{"formula": "gas-phase dissociative ionization e⁻ + Rh(NMe2)2 → Rh(NMe2) + NMe2⁺ + 2 e⁻", "xc": "ωB97M-V//ωB97X-D3(BJ)", "remark": "not checked against measurements; a ground state's spin is unsure; the ion is taken intact, though it has a lower isomer", "minimum energy thermochemically required for the reaction at 0 K [eV]": 11.32}
{"formula": "gas-phase reaction HfH3 → HfH2 + H", "xc": "CCSD(T)//PBE0-D3(BJ)", "remark": "not checked against measurements", "BDE_298 [kJ mol⁻¹]": 301.5}
{"formula": "α-cristobalite SiO2(101) surface with 4.9 single silanol groups per nm²", "case": "V atom (in C6H14O3V; bonded to 3 O, and to O of the surface) of the adsorbed product of the step O-H* + VO(OiPr)3 → O-VO(OiPr)2* + iPrOH, coverage = 0.61/nm2", "xc": "r2SCAN ΔSCF on r2SCAN+rVV10 geometries", "remark": "not checked against measurements; the product may have lower forms; less sure for a transition metal in a compound", "core-level V 2p3/2 binding-energy shift (relative to V bonded to 4 O in gaseous VO(OiPr)3) [eV]": 0.68, "initial-state part of the V 2p3/2 shift (relative to V bonded to 4 O in gaseous VO(OiPr)3) [eV]": 1.28, "final-state (screening) part of the V 2p3/2 shift (relative to V bonded to 4 O in gaseous VO(OiPr)3) [eV]": -0.60}
{"formula": "AlN(10-10), with one NH2 on each top Al and one H on each top N", "case": "reaction N-H* + SiH(NMe2)3 → N-SiH(NMe2)2* + HNMe2 (first ligand exchange), 0.93 nm² cell", "xc": "transition-state theory on HSE06-D3(BJ)//r2SCAN+rVV10", "remark": "r2SCAN+rVV10 missed its lab check on barriers; other bonds change too", "log10 k (s⁻¹) for barrier crossing from the adsorbed state, 100 °C": -3.9, "log10 k (s⁻¹) for barrier crossing from the adsorbed state, 200 °C": -0.5, "log10 k (s⁻¹) for barrier crossing from the adsorbed state, 300 °C": 1.7, "log10 k (s⁻¹) for barrier crossing from the adsorbed state, 400 °C": 3.2}
{"formula": "polar orthorhombic (Pca21) Hf0.5Zr0.5O2 with Al on 12.5% of the cation sites and Nb on 12.5% of the cation sites", "case": "relaxed lattice parameters and positions (zero stress), one Hf12Zr12Al4Nb4O64 SQS, no configurational averaging", "xc": "r²SCAN", "remark": "not checked against measurements; uncertain, as one strain is very soft", "bulk modulus (Voigt–Reuss–Hill average) [GPa]": 69, "Hill-averaged shear modulus [GPa]": 64}
{"formula": "the sublimation 1/2 Ga2(NHtBu)2H4(s) → GaC4H12N(g)", "case": "molecular crystal, space group Pccn, 4 formula units per primitive cell", "xc": "r2SCAN+rVV10//rev-vdW-DF2", "remark": "the same calculation in rev-vdW-DF2 missed its lab check on differences between like compounds", "static-lattice sublimation energy [kJ mol⁻¹]": 151.2, "molar enthalpy of sublimation at T = 298 K, taken as the electronic sublimation energy minus 2RT [kJ mol⁻¹]": 146.2}
{"formula": "gas-phase reaction MoO2(NMe2)2 → MoO2H(NMe2) + MeN=CH2", "xc": "PBE0-D3(BJ)", "imaginary frequency of the transition state (absolute value) [cm⁻¹]": 248, "R_TS(C-H) for bond breaking [Å]": 1.782, "R_TS(Mo-N) for bond breaking [Å]": 2.288, "d(Mo-H) of the forming bond in the transition state [Å]": 1.793}
{"formula": "gaseous Hf(OMe)4(PMe3)", "xc": "PBE0-D3(BJ)", "molecular dipole [D]": 2.59, "HOMO energy, E_HOMO [eV]": -6.65, "calculated HOMO-LUMO separation [eV]": 6.33, "ZPE [kJ mol⁻¹]": 730.9, "S°_298 [J/(mol K)]": 702, "harmonic frequency of the mode with the highest IR intensity [cm⁻¹]": 1225}
{"formula": "gaseous Pt(CO)", "case": "name: carbonylplatinum", "xc": "ωB97M-V without VV10//ωB97X-D3(BJ)", "μ_tot [D]": 2.56}
{"formula": "pristine RuAl (110) facet", "case": "C atom (bonded to H, C and N, and to Ru of the surface) of intact adsorbed pyridine, coverage = 1.00/nm2", "xc": "r2SCAN on r2SCAN+rVV10 geometries", "Q_Bader of C (ground state) [e]": 0.10, "Bader charge on core-ionised C, counting the hole's positive charge [e]": -0.87, "extra electrons in the adsorbate's Bader volumes with the core hole relative to the ground state (overestimate of charge transfer)": 0.85}
{"formula": "silicon dangling bond with two Si neighbors and one O neighbor, near the interface between Si(001) and Al2O3", "case": "0.6 Å into the Si from interface 2, the lower (001) face of Si against Al2O3, total charge +1, reaction: Si-H + H on an anion → bare Si + H2", "xc": "HISS", "remark": "one path at one site in one model; the reactants have a lower arrangement; the same calculation in HSE06 missed its lab check", "energy of the reaction's starting structure, taking an isolated uncharged dangling bond plus free H2 plus a hole at the silicon valence-band top as zero [eV]": -0.60}
{"formula": "Cl in place of Al at the NiAl(110) / 3C-SiC(111) (Si-terminated) coincidence interface", "case": "one solute per 1.16 nm² of interface, lattice-matched at 10:14 surface cells with a 10.9° twist, mismatch strain of 1.4% and -0.6% taken up by SiC", "xc": "RPBE", "remark": "the same calculation in r2SCAN missed its lab check; an idealized interface, with no sites tried inside the SiC; includes a transfer of charge that parted faces wouldn't have", "Rice-Wang embrittlement energy per solute atom, signed negative for embrittlers and positive for cohesion enhancers, solute ending up on the SiC fracture surface [eV]": -2.35}
{"formula": "Ti on Zn's site with added H near the interface of amorphous Al2O3 on amorphous InGaZn4O7", "case": "2.3 Å into the amorphous InGaZn4O7 from interface 1", "xc": "HISS", "remark": "one site in one model; includes a wider rearrangement of the stack; not checked against measurements", "H binding energy at fixed charge state q = +2 (free-atom reference, positive = bound) [eV]": 2.38, "energy gain on capture of a free H atom (positive if bound), Fermi level at the a-InGaZn4O7 valence band maximum [eV]": 5.14, "dissociation energy for release of a free H atom, E_F at midgap of a-InGaZn4O7 [eV]": 3.44}
{"formula": "pristine TiN (100) facet", "case": "S atom (bonded to H and C, and to Ti of the surface) of intact adsorbed EtSH, coverage = 0.86/nm2", "xc": "r2SCAN ΔSCF on r2SCAN+rVV10 geometries", "remark": "its lab check passed, but had no case like this", "binding energy E_b of the sulfur 2p3/2 level with respect to the Fermi energy after calibration to one experimental line [eV]": 164.35}
{"formula": "low-density amorphous InGaZnO4 (5.53 g/cm³)", "case": "Zn atom (bonded to 4 O; 3.38 Å from the defect) at an O vacancy holding one H (charge +1; as H on metal; the missing O was bonded to 2 In and 1 Zn; nearest metals In at 2.1 Å, In at 2.1 Å, Zn at 2.7 Å, Zn at 3.6 Å and Zn at 3.6 Å)", "xc": "LAK on r2SCAN geometries", "remark": "such values missed their lab check; a learned potential made the glass", "⁶⁷Zn C_Q [MHz]": -20.3}
{"formula": "gaseous NMe", "case": "name: methylnitrogen", "xc": "ωB97X-D3(BJ)", "N–C distance [Å]": 1.412}